ordered Hf0.5Ti1.5Cu [P4mm], (110) facet, 4.2 Å thick film
functional: PBEsol
density of states within about 0.2 eV of the Fermi level: 1.504 states/eV per atom